With HSE06, we obtain for Gd12Ta3NbO28 [C2/m, no. 12] a computed Eg (with SOC) of 4.49 eV.
Calculations on KLi2BN2 [I4/mmm, no. 139] with r²SCAN yield a mean atomic volume of 11.7 Å³ per atom.